{"compound": "gaseous MnCp(CO)(N2)⁻", "system": "doublet, anion of: carbonyl(cyclopentadienyl)(dinitrogen)manganese", "method": "PBE0-D3(BJ)//ωB97X-D3(BJ)", "remark": "the quartet is spin-contaminated, so the true gap may differ much", "electronic energy of the quartet relative to the doublet [eV]": 0.38}
{"compound": "gaseous Co(MeCp)(chd)⁻", "system": "doublet, anion of: (1,3-cyclohexadiene)(methylcyclopentadienyl)cobalt", "method": "B2GP-PLYP-D3(BJ)//ωB97X-D3(BJ)", "remark": "spin-contaminated", "electronic energy of the quartet relative to the doublet [eV]": 0.73}